At the r²SCAN+rVV10 level, a single zirconium adatom on the (111) surface of TiN with a full monolayer of oxygen where the next nitrogen layer would be (remark: an idealized termination) shows a nearest-neighbour distance to O at the saddle point for the most facile hop of 1.97 Å, an adatom z coordinate at the saddle point of the easiest hop, with the clean surface's topmost atom at z = 0 of 1.19 Å, a QTAIM (Bader) charge at the saddle point of the lowest-barrier hop of 1.99 e and an absolute Hirshfeld spin moment of the adatom at the saddle point of the easiest hop of 0.39 Bohr magnetons.

According to HSE06 hybrid DFT, a Nb-for-Hf substitution adjacent to F at an interstitial site in monoclinic HfO2 (charge -2, spin 1, about C1 symmetry) has a combined contribution of all fluorine atoms to the net spin magnetisation of 0.01 electrons, a combined contribution of all hafnium atoms to the net spin magnetisation of 0.10 electrons, a combined contribution of all niobium atoms to the net spin magnetisation of 1.48 electrons and a combined contribution of all oxygen atoms to the net spin magnetisation of 0.41 electrons.

According to PBE0-D3(BJ) on r²SCAN+rVV10 geometries, the reaction Si-N + H2S → Si-SH + H-N of one molecule with one Si-N bond in a-SiOCN (11 at.% H, Si40O40N18C10H14 supercell) (at one 1.72 Å bond picked for a low transition state, with the attacked Si bonded to 1 O and 3 N, and the leaving N to 1 H and 2 Si at angles of 116° and 116° to the bond) (remark: the glass is a bond-switching model) has a calculated band gap at Γ of the host cell before the molecule is added of 6.04 eV and a calculated supercell band gap at Γ with the unreacted molecule nearby of 6.04 eV.

At the r²SCAN with half a core hole level, an O atom (neighbours Ga at 1.83 Å (which has 4 O), Ga at 1.92 Å (5 O), In at 2.12 Å (6 O); 3.65 Å from the defect) at an O vacancy (charge 0; the missing O was bonded to 1 In and 2 Ga; nearest metals In at 1.2 Å, Ga at 1.6 Å, Ga at 3.2 Å, Ga at 3.3 Å and Ga at 3.4 Å) in non-crystalline In–Ga–Zn oxide with [In]:[Ga]:[Zn] = 1:4:1 (1 eV broadening, energy scale calibrated to ZnO's measured peak) (remark: not checked against measurements; a learned potential made the glass; includes a lasting rearrangement of the glass) shows an O K-edge XANES peak height (absolute cross section, peak 1 of 3) of 0.96 Mb, an O K-edge XAS peak cross-section (peak 2 of 3) of 0.93 Mb and a maximum cross-section of the 3rd of 3 peaks in the O K-edge absorption spectrum of 0.95 Mb.

According to HSE06 hybrid DFT, C substituting for Si near the interface of SiO2 on Si3N4 (1.8 Å into the amorphous SiO2 from interface 2, at a site bonded to 1 N + 3 O) (remark: one site in one model; includes a wider rearrangement of the stack; its depth differs with its charge; this method missed its lab check; includes rebonding) has a mass-weighted structural difference between the equilibrium geometries in charge states 0 and -2 of 18.1 amu^½ Å.

According to r2SCAN meta-GGA, Ru on Al's site in Al8SbAs7 (space group F-43m) (an ordered alloy, on the 16e site with 3 As + 1 Sb neighbours at a mean 2.49 Å) (remark: this charge state isn't settled) has a shortest Ru–As separation, defect charge -1 of 2.43 Å and an off-center displacement of Ru (charge state -1) of 0.12 Å.

According to harmonic transition-state theory on r²SCAN+rVV10//rev-vdW-DF2, Al(CH3CH(CH2)CH3)3(ads) + CuI(ads) → Al(CH3CH(CH2)CH3)3I(ads) + Cu(ads) on θ-CuAl2(101) with mixed Al/Cu termination (remark: the same calculation in rev-vdW-DF2 missed its lab check on barriers; only an estimate, as no saddle converged) has a log10 of the forward rate constant in s⁻¹ at 200 °C, per site at unit coverages of 7.2, a log10 of the forward rate constant in s⁻¹ at 300 °C, per site at unit coverages of 8.0, a log10 of the forward rate constant in s⁻¹ at 400 °C, per site at unit coverages of 8.6 and a log10(k_rev/s⁻¹) at 300 °C, per site at unit coverages of 10.5.

According to rev-vdW-DF2 on r²SCAN+rVV10 geometries, the reaction Al-O + NH3 → Al-NH2 + H-O of one molecule with one Al-O bond in a-LaAlO3 (at one 1.78 Å bond picked for a low transition state and for a low product, with the attacked Al bonded to 4 O, and the leaving O to 3 Al and 1 La at angles of 91°, 92° and 175° to the bond) (remark: barely checked against measurements; a learned potential made the glass; other bonds change too; probably about 0.2 eV too low, to judge by coupled cluster on molecules; the search is unsure in glasses with a metal) has an ETS (vs. free gas + empty glass) of 0.19 eV and an energy barrier relative to the most stable pre-reaction complex at the bond of 0.92 eV.